Calculated properties

rev-vdW-DF2 gives a supported W_3 cluster on 1L PtSe2 (1T polytype) (lowest total energy among the structures sampled, no cluster-surface reaction) (remark: the same calculation in r2SCAN+rVV10 missed its lab check; includes a reaction with the surface; rests on an intact structure that is metastable against reacting with the surface; the flat form isn't level) a binding energy per atom against isolated adatoms (positive if bound) of -2.06 eV and an energy to detach one atom as an isolated adatom of -0.16 eV.
ωB97M-V/SMD//B3LYP-D4 with no outer waters gives the aqueous conversion of [TaO(H3SiO4)(OH)3(H2O)]⁻ (distorted octahedral, singlet, ligand bound by 1 O, protonated at O ×3) to [Ta(H3SiO4)(OH)5]⁻ (octahedral, singlet, ligand bound by 1 O, protonated at O ×3) (balanced by liquid water; ligand, in any protonation state: silicate) (remark: not checked against measurements) a standard Gibbs energy change at 25 °C of -6.4 kJ/mol.
r²SCAN gives an O atom (bonded to 3 In and 1 Zn; 2.59 Å from the defect) at an O vacancy holding two H (charge +2; as one H on metal and a hydroxyl; the missing O was bonded to 2 In and 1 Zn; nearest metals In at 2.1 Å, Zn at 2.1 Å, In at 2.2 Å, Ga at 2.9 Å and Zn at 3.4 Å) in amorphous InGaZnO4 quenched at 3 K/ps (remark: such values missed their lab check; a learned potential made the glass) a quadrupole coupling C_Q of ¹⁷O of -2.69 MHz and a field-gradient asymmetry η of 0.21.
a collision-limit estimate on ωB97M(2)//PBE0-D3(BJ) predicts that the gas-phase reaction RhI2 → RhI + I (remark: not checked against measurements; a ground state's spin is unsure; spin-orbit coupling is treated only roughly) has a log10 of an upper bound on the high-pressure rate constant in s⁻¹ (200 °C) of -5.3, a log10 of an upper bound on the high-pressure rate constant in s⁻¹ (300 °C) of -1.5 and a log10 of an upper bound on the high-pressure rate constant in s⁻¹ (400 °C) of 1.1.